Computed values

[DFT (r2SCAN)] Au2 Ba8 N1 Pd1 (Cmmm): interband ε2 at 3 eV = 4.2, interband ε2 at 5 eV = 3.7
[DFT (r2SCAN)] Mo1 Ni3 Zn2 (P4/mmm): interband ε2 at 3 eV = 15, interband ε2 at 5 eV = 9.4
[DFT (r2SCAN)] Ba1 In4 Sn2 (P4_2/mnm): interband ε2 at 0.5 eV = 135, interband ε2 at 0.75 eV = 75, interband ε2 at 1 eV = 59, interband ε2 at 1.25 eV = 57, interband ε2 at 1.5 eV = 49, interband ε2 at 2 eV = 26
[DFT (r2SCAN)] Ge3 In1 La2 Ni4 (P-4m2): interband ε2 at 3 eV = 9.9, interband ε2 at 5 eV = 8.9
[DFT (r2SCAN)] Al1 Cu3 Sc4 (P4/mmm): interband ε2 at 3 eV = 9.6, interband ε2 at 5 eV = 9.5
[DFT (r2SCAN)] Cu1 In1 S4 Ti1 (Imma): interband ε2 at 0.5 eV = 5.0, interband ε2 at 0.75 eV = 5.2, interband ε2 at 1 eV = 10, interband ε2 at 1.25 eV = 13, interband ε2 at 1.5 eV = 17, interband ε2 at 2 eV = 7.4
[DFT (r2SCAN)] C1 Ge1 Mg1 Sc2 (P4/mmm): interband ε2 at 3 eV = 17, interband ε2 at 5 eV = 7.9
[DFT (r2SCAN)] Co2 Cr1 Ru1 (P4/mmm): interband ε2 at 0.5 eV = 54, interband ε2 at 0.75 eV = 43, interband ε2 at 1 eV = 52, interband ε2 at 1.25 eV = 42, interband ε2 at 1.5 eV = 35, interband ε2 at 2 eV = 48